1. Bi3RuFe2O9 [P-3m1, no. 164]: GAM magnetization M 0.7 μ_B/atom
2. RaMnTeO6 [P312, no. 149], at 4 GPa: AK13 magnetization M 0.3 μ_B/atom
3. TaRhCoPt [Pmmm], +0.5% uniaxial strain along [001]: DFT (r2SCAN) magnetization M 0.2 μ_B/atom
4. Fe5Co2Pd [I-4m2, no. 119]: DFT (PBEsol) (remark: doubtful: the cells may differ in a second way, such as a distortion that only some of them made, so their differences needn't come from the stated change) magnetization M 2.1 μ_B/atom
5. CrCu2ZnN [P4/mmm, no. 123], -3% biaxial strain in the (001) plane: DFT (LDA) magnetization M 0.2 μ_B/atom
6. TaWFe4 [P-3m1, no. 164]: DFT (PBEsol) (remark: doubtful) magnetization M 0.3 μ_B/atom
7. Mn5Ga2Ge [I-4m2, no. 119], +2% biaxial strain in the (001) plane, other dimensions held: DFT (r2SCAN) (remark: not the ground state) magnetization M 0.0 μ_B/atom
8. W2Co2Ni3 [Cmmm, no. 65]: DFT (PBEsol) magnetization M 0.5 μ_B/atom